Computed values

| Compound | Symmetry | System | Functional | Result |
|---|---|---|---|---|
| Mn3Ni7Ge2 | I4/mmm | - | DFT (PBEsol) | phonon-limited resistivity at 300 K along the best direction 20.32 μΩ cm; mean spin polarisation of a current that phonons alone scatter 76 %; size of the mean spin polarisation of a current that phonons alone scatter 76 %; largest spin polarisation along any direction of a current that phonons alone scatter 79 % |
| TiV2C2 | R-3m, #166 | - | DFT (r2SCAN) | density 5.46 g/cm³; energy above competing phases 8 meV/atom; cohesive energy 6.59 eV/atom; states at Fermi level 0.29 per eV per atom |
| LaNiIn4 | Cmcm, #63 | - | DFT (r2SCAN) | resistivity at 300 K of a square wire 8 nm wide in r2SCAN, with any correction for spin-orbit coupling 36.2 μΩ cm; Drude lifetime of the electrons at 300 K in r2SCAN, with any correction for spin-orbit coupling 12.4 fs; phonon-limited resistivity at 77 K by Ziman's formula in r2SCAN, with any correction for spin-orbit coupling 4.72 μΩ cm; plasma energy in r2SCAN, with any correction for spin-orbit coupling 4.12 eV; rise of the phonon-limited resistivity with temperature at 300 K in r2SCAN, with any correction for spin-orbit coupling 0.345 % per K; ratio of the highest to the lowest resistivity by direction 2.18 |
| Cu2MgGeSeS3 | Cm, #8 | - | DFT (r2SCAN) | density 4.14 g/cm³; energy above competing phases 22 meV/atom; cohesive energy 3.78 eV/atom |
| BaCuScSe3 | Cmcm, #63 | - | hybrid DFT (HSE06) | computed least direct gap 1.75 eV |
| Hg2ZnTe3 | Cc, #9 | - | DFT (r2SCAN) | density 7.14 g/cm³; energy above competing phases 6 meV/atom; cohesive energy 1.85 eV/atom |
| HgCd2 | I4/mmm, #139 | - | DFT (r2SCAN) | magnetic moment 0.00 μB/atom |
| AcAsO | P222_1, #17 | temperature: 300 | hybrid DFT (HSE06) | lattice thermal conductivity along c at 300 K by the Boltzmann equation in HSE06 3.49 W/(m K) |
| dehydroxylated pyrophyllite (Al2Si4O11) | - | - | r2SCAN+D4 | magnetic moment 0.00 μB/atom |
| Na2GeO3 | Cmc2_1, #36 | - | DFT (r2SCAN) | magnetic moment 0.00 μB/atom |
| La2Ir3Ge5 | Ibam | - | DFT (r2SCAN) | volume 19.0 Å³/atom |
| (111) antifluorite Rb2S surface | - | - | DFT (r2SCAN) | surface energy 0.18 J/m2 |
| Hf4AlP | P4/mcc, #124 | - | DFT (r2SCAN) | computed band gap 0.00 eV |
| Sc2HfN2 | R-3m | - | DFT (PBEsol) | shear modulus 48 GPa; Young's modulus 130 GPa |
| TiNbN2 | P4/mmm, #123 | - | DFT (r2SCAN) | formation energy -1.53 eV/atom |
| Hf4C3 | C2/m | - | DFT (r2SCAN) | shear modulus 132 GPa; Young's modulus 324 GPa |